Calculated properties

| Crystal | Case | Theory | Remark | Desorption energy of the etch product [eV] |
|---|---|---|---|---|
| (110)-oriented ZnF₂ surface | reaction Zn(CH3)* + F* → Zn vacancy + ZnF(CH3)(g) at a top Zn atom (originally bonded to 5 F), 1.65 nm² cell | RPBE//r2SCAN+rVV10 | not checked against measurements | 0.99 |
| α-AlF₃(011̄2) at its fivefold-coordinated site | reaction Al(NMe2)* + 2 F* → Al vacancy + AlF2(NMe2)(g) at a top Al atom (originally bonded to 5 F), 1.92 nm² cell | HSE06-D3(BJ)//r2SCAN+rVV10 | not checked against measurements; a state may be metastable | 4.84 |